{"compound": "an O vacancy with added H near the interface of orthorhombic HfO2(100) on amorphous SiO2", "system": "0.7 Å into the orthorhombic HfO2 from interface 1", "method": "r²SCAN", "remark": "one site in one model; the defect moves or rebonds away from this site; the passivant doesn't stay bonded at the defect; its depth differs with its charge; not checked against measurements", "E_bind of H (isolated-atom reference, positive = stable against loss of the atom), same charge +2 with and without the atom [eV]": -0.03, "binding energy (positive if bound) relative to a free H atom (Fermi level at the VBM of orthorhombic HfO2) [eV]": 4.87, "binding energy (positive if bound) relative to a free H atom (Fermi level at mid-gap of orthorhombic HfO2) [eV]": 2.43}
{"compound": "substitutional carbon (C_O) with additional hydrogen near the a-HfO₂/a-InGaZnO₄ heterointerface", "system": "6.7 angstroms inside the InGaZnO₄ (amorphous) from interface 1", "method": "r²SCAN", "remark": "one site in one model; includes a wider rearrangement of the stack; the passivant doesn't stay bonded at the defect; an unsure charge correction; its depth differs with its charge; not checked against measurements", "E_bind of H (isolated-atom reference, positive = stable against loss of the atom), same charge +4 with and without the atom [eV]": 0.93}